DFT results

Compound  Space group  System  Functional  Result  observed
strontium trisulfide  P-42_1m  F(S), Wyckoff 4e, x = 0.18, y = 0.68, z = 0.47  r2SCAN with HSE06 band edges  (1+/0) level relative to the valence band maximum 0.45 eV; (1+/0) level's depth below the conduction band minimum 2.14 eV; (0/1−) level relative to the valence band maximum 0.92 eV; (0/1−) level's depth below the conduction band minimum 1.66 eV  -
Zr5CN4 (0001) surface  R-3m  top layer half a layer of Zr, then N, Zr, N and Zr  DFT (r2SCAN)  surface energy γ 2.90 J/m^2  -
kyawthuite (BiSbO4)  C2/c  -  DFT (r2SCAN)  computed bandgap 3.36 eV  -
SrNi2Si2 (112) surface  Cmcm  top layer Si, then Sr  DFT (r2SCAN)  directionally averaged tensile surface stress 0.6 N/m  -
zinc blende ZnO  -  Li(i)  r2SCAN with HSE06 band edges  (1+/0) level relative to the valence band maximum 2.37 eV; (1+/0) level's depth below the conduction band minimum 0.03 eV  ZnO (P63mc): defect level below the conduction band = 0.05 eV (for Li, donor, interstitial)
Cu2In2Te3S  C2  H(i)  hybrid DFT (HSE06)  (1+/1−) level relative to the valence band maximum 0.73 eV; (1+/1−) level's depth below the conduction band minimum 0.26 eV  -
Fe6GaSi (101) surface  P4/mmm  top layer 2 Fe, then 2 Fe and GaSi  DFT (r2SCAN)  work function Φ 3.90 eV  -
Sb6O7(SO4)2  Ccc2  (100) surface, ending in O over O, S, SbO, O, O, O, Sb, Sb and O  DFT (r2SCAN)  vertical relaxation of surface oxygen (negative towards the centre of the slab) -0.42 Å  -